Calculated properties

crystal; space group; system; functional; remark; result
CH₃CH₂CHC(ads) → CH₃CHCHC(ads) + H(ads) on the W(110) surface; -; -; r²SCAN+rVV10//rev-vdW-DF2; not checked against measurements; ΔEr (each adsorbed species calculated separately) -0.70 eV
the gas-phase dissociative ionization e⁻ + MnI(CO) → MnI⁺ + CO + 2 e⁻; -; -; ωB97M-V//ωB97X-D3(BJ); not checked against measurements; thermodynamic threshold (T = 0 K) 8.14 eV
two-atom system of uncharged Sr and Xe in free space; -; lowest-lying state found, measured from the free-atom dissociation limit; scalar-relativistic MP2; not checked against measurements; "pair potential V(r) at r = 0.9 Å 404.9 eV; pair potential V(r) at r = 1 Å 274.3 eV; pair potential V(r) at r = 1.1 Å 192.1 eV; pair potential V(r) at r = 1.2 Å 137.0 eV; pair potential V(r) at r = 1.3 Å 98.54 eV; pair potential V(r) at r = 1.4 Å 71.97 eV"
In1 La2 Si2; Pbam; after r2SCAN structural relaxation, unit cell with c < a < b; PBEsol + Boltzmann transport with a constant mean free path; not checked against measurements; "transverse Lorentz-force magnetoresistance Δρ/ρ (mean over three axes, B × MFP = 100 T nm) 2.8 %; transverse Lorentz-force magnetoresistance Δρ/ρ (mean over three axes, B × MFP = 1000 T nm) 50 %; longitudinal orbital MR ratio [ρ(B) − ρ(0)]/ρ(0) at Bℓ = 100 T nm, three-axis mean 1.2 %; longitudinal orbital MR ratio [ρ(B) − ρ(0)]/ρ(0) at Bℓ = 1000 T nm, three-axis mean 20 %"
anatase TiO₂ supercell of 12 formula units with 2 Ti replaced by Nd and 1 O vacancy; -; lowest-energy arrangement identified, zero stress, space group P1, ideal anatase setting with a ≤ b, monodomain, clamped (constant-strain) response at 0 K; DFT (PBEsol); "the same calculation in r2SCAN+rVV10 missed its lab check; the anatase cell is partly reconstructed"; "lowest principal static dielectric constant 21.2; middle principal value of the diagonalised static permittivity tensor 26.8; maximum static dielectric eigenvalue ε_max 36.3"
ZnMe2 adsorbed on hydroxylated wurtzite ZnO(10-10), with 3.0 terminal OH, 3.0 bridging OH and 3.0 H2O per nm²; -; coverage 0.75 per nm², intact; r²SCAN+rVV10; -; "d_min(Zn_ads-O_surf) 2.44 angstrom; largest change in Zn–C bond distance upon adsorption 0.035 angstrom"
wurtzite GaN with Dy on 25% of the cation sites; -; stress-free, one quasi-random Ga36Dy12N48 cell; hybrid DFT (HSE06); the same calculation in r2SCAN+rVV10 missed its lab check; "εxx^∞ (x ⊥ c) 5.55; optical dielectric constant along the c-axis 5.62"
Ge; Fd3̄m; one-dimensional strain normal to (100), laterally clamped; DFT (r2SCAN); -; minimum acoustic wave modulus ρv_min² (27% strain in tension) 12.0 GPa
beta-Si₃N₄; -; rhenium replacing silicon (ReSi), M_tot = 0 μ_B at q = -1, M_tot = 1 μ_B at q = -2, metastable state at q = -2; hybrid DFT (HSE06); "one charge is never the lowest (negative U); such energies were too low in their lab check"; "vertical photoionization energy for electron emission from charge state -2 1.74 eV; Eem for hole capture at q = -2 (vertical, if radiative) 4.03 eV; vertical optical transition energy for hole ionization at q = -1 5.75 eV"
Ga2 O3; C2/m; glide by [010] on the (001) slip plane, 0.72 Å separation of the atomic planes across the slip cut, lattice constants a > c > b; DFT (r2SCAN); not checked against measurements; "unstable stacking-fault energy, relaxed only along the normal 606 mJ/m²; fractional slip displacement at the energy maximum, relaxed only along the plane normal 0.5; maximum restoring stress, relaxation along the plane normal only 7.76 GPa"
Cu₂O(100) with 5.6 bridging OH/nm² (model of native copper oxide); -; (cyclopentadienyl)tris(dimethylamido)hafnium adsorbed, cell footprint 1.43 nm², gas pressure set to 10 Pa; transition-state theory on r²SCAN+rVV10; not checked against measurements; log10 of the equilibrium fractional coverage of the molecular (non-dissociated) precursor state at 250 °C, ignoring its reactions -4.5
amorphous InGaZnO4 (cooled at 270 K/ps); -; "In atom (bonded to 4 O; 2.98 Å from the defect) at an O vacancy holding one H (charge -1; as H on metal; the missing O was bonded to 2 In and 2 Ga; nearest metals Ga at 1.8 Å, Ga at 2.3 Å, In at 2.5 Å, Zn at 3.4 Å and In at 3.5 Å)"; HSE06 on r²SCAN geometries; "such values missed their lab check, which had only other elements; a learned potential made the glass; the structure isn't a minimum in HSE06; it may ionize in a larger cell; metals trap two of the electrons, and in HSE06 such forms are almost never as stable as charge +1; includes a lasting rearrangement of the glass"; QCC C_Q for In-115 244 MHz
[Fe(H₂O)₆]³⁺(aq) + C₅H₅N(aq) ⇌ [Fe(C₅H₅N)(H₂O)₅]³⁺(aq) + H₂O; -; ligand, in any protonation state: pyridine; r²SCAN-D4/SMD//B3LYP-D4 with 12 explicit outer waters; "the same calculation in ωB97M-V/SMD missed its lab check; the method's mean absolute error on like measurements is 1.9 log units"; base-10 logarithm of the binding constant K at 25 °C 0.7
reaction Ru(dmbd)(CO)3* → Ru(dmbd)(CO)2* + CO* on Al-terminated RuAl(100); -; dmbd: 2,3-dimethylbutadiene; harmonic transition-state theory on optB88-vdW//rev-vdW-DF2; the same calculation in rev-vdW-DF2 missed its lab check on barriers; "lg(k_fwd/s⁻¹) at 200 °C 5.1; lg(k_fwd/s⁻¹) at 300 °C 6.4; lg(k_fwd/s⁻¹) at 400 °C 7.3; log10 of the reverse rate coefficient in s⁻¹ per surface site at 300 °C, for unit coverages of the reacting species -4.7; log10 of the reactive sticking probability at 300 °C -0.9"
Si(100)-(2×1), with one F on each dimer atom; -; "etch step (*Si)2(*SiF)CF + HF(g) → (*Si)2CHF + *SiF2 (HF breaking the C-Si dimer bond; C in place of the reacting Si atom), 1.18 nm² cell"; HSE06-D3(BJ)//r²SCAN+rVV10; not checked against measurements; "adsorption energy E_ads before reaction (negative = exothermic) -0.15 eV; E(product) − E(separated reactants) -2.32 eV"
Ir; Fm3̄m; [100] tensile test at a constant confining pressure of 4 GPa, other stresses relaxed, stress and strain measured from the hydrostatically compressed state; DFT (r2SCAN); -; lowest vibrational frequency of a small supercell strained 10% in tension (rigid translations removed, imaginary shown as negative) 1.52 THz
4H-silicon carbide; No. 186; Er substitutional on C, polytype 4H, C k-site, q = +2, 1 unpaired e⁻, Er relaxed off-site, carrier scattering excluded, N_def = 1E20/cm³, directional avg.; PBEsol (partly with r²SCAN force constants) + T-matrix and Boltzmann transport; "the same calculation in r2SCAN missed its lab check on dopants that give free carriers; the defect's scattering is probably a little low; leaves out scattering by the defect's spin or reorientation; from a small supercell, whose images affect the defect strongly"; "phononic thermal conductivity kph at 200 K 103 W/(m K); phononic thermal conductivity kph at 400 K 65.8 W/(m K); phononic thermal conductivity kph at 600 K 52.2 W/(m K)"
CH₃C(O)NCH₂(ads) → CH₃C(O)NCH(ads) + H(ads) on the Ni(111) surface; -; -; rev-vdW-DF2; not checked against measurements; ΔEr (each adsorbed species calculated separately) 0.06 eV
gaseous BCl; -; -; ωB97M-V//PBE0-D3(BJ); -; ground-state spin multiplicity (2S+1) 1
Ru(0001), with a quarter layer of O in hcp hollows (2×2); -; "Pt atom (in C8H13Pt; bonded to 7 C, and to 2 Ru of the surface) of the adsorbed product of the step Pt(MeCp)Me3 → Pt(MeCp)Me2* + Me*, coverage 0.99 per nm²"; r²SCAN on r²SCAN+rVV10 geometries; the product may have lower forms; "Bader charge on Pt in the ground state 0.24 e; net Bader charge of the core-ionized platinum atom, core-hole charge included 0.26 e; gain in QTAIM electron population of the adsorbate due to the core hole (exaggerates the charge transfer) 0.84"
gas-phase reaction GeBr4 + H2O → GeBr3(OH) + HBr; -; -; transition-state theory on PBE0-D3(BJ); "not checked against measurements; the barrier from the reactants' complex may be much higher"; "log10 of the pseudo-first-order rate constant in s⁻¹ at 100 Pa of co-reactant and 200 °C -7.2; log10 of the pseudo-first-order rate constant in s⁻¹ at 100 Pa of co-reactant and 300 °C -5.4; log10 of the pseudo-first-order rate constant in s⁻¹ at 100 Pa of co-reactant and 400 °C -4.2"
zinc blende GeSi; F4̄3m; sodium interstitial (Naᵢ); DFT (r2SCAN); -; QTAIM charge of the Na atom with the defect in the +1 charge state 0.78 e
appearance of H⁺ from gaseous MoH₃ under electron impact (co-products: MoH₂ + 2 e⁻); -; -; PBE0-D3(BJ)//ωB97X-D3(BJ); not checked against measurements; thermodynamic threshold (T = 0 K) 15.97 eV
amorphous SiO2 with 4.1 OH per nm²; -; "(ethylcyclopentadienyl)(pyrrolyl)ruthenium adsorbed on a full inhibitor layer of acetic acid (bound by AcOH + OH* → C2H3O2* + H2O; 3.4 per nm²), less one molecule per cell,, 1.45 nm² cell, gas at 10 Pa"; transition-state theory on optB88-vdW//r²SCAN+rVV10; "not checked against measurements; one patch of a glass that a learned potential made; the slab has a lower form; with estimated vibrations"; log10 of the equilibrium fractional coverage of the molecular (non-dissociated) precursor state at 250 °C, ignoring its reactions -2.3
gaseous Ba(NEt2)2; -; -; PBE0-D3(BJ); -; "min. d(Ba-N) (central atom–ligand) 2.394 angstrom; d_max(Ba-N), center to ligand 2.424 angstrom; q(Ba) of the central atom, IAO 1.89 e; net Bader charge on the Ba center 1.48 e"
the gas-phase reaction La(OEt)3 → La(OH)(OEt)2 + C2H4; -; -; transition-state theory on PBE0-D3(BJ); not checked against measurements; "log10(k∞/s⁻¹) at 200 °C -16.5; log10(k∞/s⁻¹) at 300 °C -11.2; log10(k∞/s⁻¹) at 400 °C -7.5"
hydrogen interstitial (H_i) in amorphous Ga-Zn oxide with Ga:Zn = 1:1; -; sample-averaged, EF = CBM, ½H₂ reference; HSE06 (relaxed in HSE06); "a learned potential made the glass; not checked against measurements"; "E_f at the most stable site (q = +1) -0.40 eV; formation energy at the most stable site in charge state -1 (hydride only at charge -1) 0.04 eV"
alpha-SnO; -; ruthenium replacing tin (RuSn); DD-RSH-CAM; -; "dNN(Ru–O) at q = 0 2.02 angstrom; magnitude of the Ru displacement from its lattice site for defect charge 0 0.62 angstrom"
a-Al₂O₃ slab with 7.2 surface OH per nm²; -; "reaction CHO2* + H* → H2 + CO2* at a full inhibitor layer of HCOOH (bound by HCOOH + OH* → CHO2* + H2O; 4.5 per nm²), cell footprint 1.11 nm²"; r²SCAN+rVV10; "one patch of a glass that a learned potential made; the slab has a lower form"; "H-H separation at the saddle point (bond formed in the reaction) 0.87 angstrom; dTS(C–H) of the bond cleaved in the reaction 1.61 angstrom; dTS(O–H) of the bond cleaved in the reaction 1.42 angstrom; lower bound on ν_imag of the transition state 776 cm^-1"
gas-phase dissociative ionization e⁻ + AlH(iBu) → Al(iBu)⁺ + H + 2 e⁻; -; -; PBE0-D3(BJ)//ωB97X-D3(BJ); not checked against measurements; thermodynamic threshold (T = 0 K) 9.10 eV
AlH(iPr-amd) adsorbed on Co(0001); -; iPr-amd: N,N'-diisopropylacetamidinate; RPBE//rev-vdW-DF2; "the same calculation in rev-vdW-DF2 missed its lab check; some starts fell apart, so it may be short-lived"; formation energy relative to Al(s), CH₄(g), NH₃(g) and H₂(g) 9.11 eV
a-In-Ga-Zn-O (In:Ga:Zn = 5:1:6) containing an O_i defect; -; at a site where it rests at charge 0 as a peroxide ion, with O bonded to Ga at 1.88 Å, In at 2.37 Å, and O bonded to Zn at 2.01 Å, Zn at 2.12 Å, In at 2.36 Å; DD-PBE0; "a learned potential made the glass; not checked against measurements, and a related check on crystals missed; a single hole may be bound too weakly; one site in one model; includes a lasting rearrangement of the glass"; effective correlation energy U_eff 0.26 eV